- Si3N4 (silicon nitride), N primary knock-on atom (PKA), β-Si3N4 lattice, site on a triad axis, 3-fold coordinated by Si, cell size 182 atoms, temperature 0 K, knock-on ca. 3° off a neighbour-to-site bond vector, aimed 58° off a bonded neighbour, inclined 92° to the c direction, N atom at a lateral offset of 1.2 Å and a forward distance of 2.5 Å, one event with 17.2 eV transferred to the struck atom: HSE06 on r2SCAN geometries (remark: not checked against measurements) E_stored (relaxed defect configuration) 8.44 eV